According to r²SCAN+rVV10, amorphous Al50La30Y13Ti7 oxide (remark: a learned potential made the glass) has a Cahill-Pohl minimum thermal conductivity at 300 K of 0.97 W/(m K), a Cahill-Pohl minimum thermal conductivity at high temperature of 1.1 W/(m K), a longitudinal speed of sound of 5.56 km/s and a transverse speed of sound of 2.86 km/s.